DFT results

Q: What does r²SCAN give for an O atom (bonded to 1 In, 1 Ga and 1 Zn; to 1 In, 2 Ga and 1 Zn without the defect; 1.43 Å from the defect) at an O vacancy (charge +2; the missing O was bonded to 1 In and 2 Ga; nearest metals Ga at 2.1 Å, In at 2.2 Å, Ga at 2.4 Å, Zn at 3.0 Å and Ga at 3.0 Å) in InGaZnO4 quenched into the amorphous state at 270 K ps⁻¹ (remark: such values missed their lab check; a learned potential made the glass; includes a lasting rearrangement of the glass)?
A: The C_Q(¹⁷O) is 4.60 MHz and the quadrupolar asymmetry parameter η_Q is 0.63.